Calculated properties

| compound | space group | functional | result |
|---|---|---|---|
| Sr₂TiPd₄Sb₃ | P-4m2, #115 | DFT (r2SCAN) | Ti atomic magnetic moment μ(Ti) 0.95 Bohr magnetons |
| SrMg₂Ir | Cmcm, #63 | DFT (r2SCAN) | volume per atom 24 Å³ per atom |